PBEsol+DMFT run on TaV2Ge6 [C222], (001) surface, 19.8 Å film finished: largest lasting magnetic moment of any d shell in the paramagnetic regime = 1.544 Bohr magnetons, instantaneous d-shell moment (maximum over sites) = 2.415 Bohr magnetons, m*/m_band = 1.794
SOGGA run on HgSe2Zn [P3m1], neutral native Hg interstitial (Hg_i), 48-atom supercell finished: theoretical energy gap between occupied and unoccupied states = 0.072 eV